Calculated properties

## monoclinic AlSCl (P21/m, monoclinic), neutral Cl vacancy, 48-atom cell
r²SCAN+D3(BJ) results
mean outward shift of the defect site's first shell of neighbours: -0.119 Å
largest shift of a host atom: 0.119 Å

## tetragonal InGaAs2 (P-4m2, tetragonal), neutral Ga vacancy, 32-atom cell
r2SCAN results
mean outward shift of the defect site's first shell of neighbours: -0.169 Å
largest shift of a host atom: 0.212 Å

## ZrPd9Sb2 (P4/mmm), neutral Pd vacancy (site 1 of 4), 24-atom cell
r2SCAN results
mean outward shift of the defect site's first shell of neighbours: -0.032 Å
largest shift of a host atom: 0.051 Å

## orthorhombic In3Al2AsSb4 (Imm2, orthorhombic), neutral Al vacancy (next to 2 As and 2 Sb), 30-atom cell
r2SCAN results
mean outward shift of the defect site's first shell of neighbours: -0.034 Å
largest shift of a host atom: 0.201 Å

## tetragonal TaNb2Mo5 (I4/mmm, tetragonal), neutral antisite Mo on the Nb sublattice, 32-atom cell
r2SCAN results
mean outward shift of the defect site's first shell of neighbours: -0.020 Å
largest shift of a host atom: 0.021 Å

## monoclinic CuGaW2O8 (C2/c, monoclinic), neutral O vacancy (next to 1 Ga and 1 W), 48-atom cell
r2SCAN results
mean outward shift of the defect site's first shell of neighbours: 0.362 Å
largest shift of a host atom: 0.544 Å

## trigonal In3Ga3Se5Te (P3m1, trigonal), neutral Ga vacancy (site 1 of 3), 48-atom cell
r²SCAN+D3(BJ) results
mean outward shift of the defect site's first shell of neighbours: -0.542 Å
largest shift of a host atom: 1.007 Å

## monoclinic NiAgS4 (P2/c, monoclinic), neutral antisite S on the Ni sublattice, 24-atom cell
r2SCAN results
mean outward shift of the defect site's first shell of neighbours: 0.169 Å
largest shift of a host atom: 0.217 Å

## orthorhombic GaAl3Sb4 (Pmm2, orthorhombic), neutral antisite Ga on the Al sublattice (site 1 of 2), 32-atom cell
r2SCAN results
mean outward shift of the defect site's first shell of neighbours: -0.011 Å
largest shift of a host atom: 0.011 Å

## ScCu5 (F-43m), neutral Sc vacancy, 48-atom cell
r2SCAN results
mean outward shift of the defect site's first shell of neighbours: -0.015 Å
largest shift of a host atom: 0.025 Å

## orthorhombic LaGaSe2 (Pmn21, orthorhombic), neutral Ga vacancy, 32-atom cell
r2SCAN results
mean outward shift of the defect site's first shell of neighbours: 0.031 Å
largest shift of a host atom: 0.282 Å

## ScFe3 (R-3m), neutral Fe vacancy (site 3 of 3), 36-atom cell
PBEsol results
mean outward shift of the defect site's first shell of neighbours: -0.011 Å
largest shift of a host atom: 0.070 Å

## monoclinic SnGe6S3Te4 (Cm, monoclinic), neutral Ge vacancy (3-fold site), 28-atom cell
PBEsol results
mean outward shift of the defect site's first shell of neighbours: 0.030 Å
largest shift of a host atom: 0.310 Å

## Rh2AgZn3 (Cmmm), neutral Zn vacancy (14-fold site), 24-atom cell
r2SCAN results
mean outward shift of the defect site's first shell of neighbours: -0.020 Å
largest shift of a host atom: 0.095 Å

## TiCo6Al (P4/mmm), neutral Co vacancy (next to 8 Co and 4 Ti), 32-atom cell
PBEsol results
mean outward shift of the defect site's first shell of neighbours: -0.016 Å
largest shift of a host atom: 0.098 Å

## monoclinic CaAu6Zn6 (C2/m, monoclinic), neutral Zn vacancy (site 1 of 2), 26-atom cell
r2SCAN results
mean outward shift of the defect site's first shell of neighbours: -0.036 Å
largest shift of a host atom: 0.146 Å

## monoclinic Ca4SmB3O10 (Cm, monoclinic), neutral B vacancy (site 1 of 2), 36-atom cell
PBEsol results
mean outward shift of the defect site's first shell of neighbours: -0.090 Å
largest shift of a host atom: 0.581 Å

## cubic ZrCrNi4 (F-43m, cubic), neutral antisite Ni on the Cr sublattice, 24-atom cell
PBEsol results
remark: not the ground state
mean outward shift of the defect site's first shell of neighbours: -0.015 Å
largest shift of a host atom: 0.079 Å

## In2Ga5P2As5 (Imm2), neutral P-on-As antisite (site 4 of 5), 28-atom cell
r2SCAN results
mean outward shift of the defect site's first shell of neighbours: -0.059 Å
largest shift of a host atom: 0.062 Å

## triclinic CaAg11Zn (P-1, triclinic), neutral Ag vacancy (next to 9 Ag, 2 Ca and 1 Zn), 26-atom cell
r2SCAN results
mean outward shift of the defect site's first shell of neighbours: -0.035 Å
largest shift of a host atom: 0.122 Å

## hexagonal Y2LuScO6 (P-6m2, hexagonal), neutral Y vacancy, 30-atom cell
r2SCAN results
mean outward shift of the defect site's first shell of neighbours: 1.295 Å
largest shift of a host atom: 1.388 Å

## InGa3Al4N8 (P1), neutral Al-on-Ga antisite (site 2 of 3), 32-atom cell
r2SCAN results
mean outward shift of the defect site's first shell of neighbours: -0.050 Å
largest shift of a host atom: 0.054 Å

## monoclinic Zr2Ti6Si7Ge (Cm, monoclinic), neutral Si vacancy (site 2 of 5), 32-atom cell
r2SCAN results
mean outward shift of the defect site's first shell of neighbours: 0.008 Å
largest shift of a host atom: 0.161 Å

## Rb2Li4SbBi (Pmm2), neutral Li-on-Sb antisite, 32-atom cell
PBEsol results
mean outward shift of the defect site's first shell of neighbours: 0.076 Å
largest shift of a host atom: 0.224 Å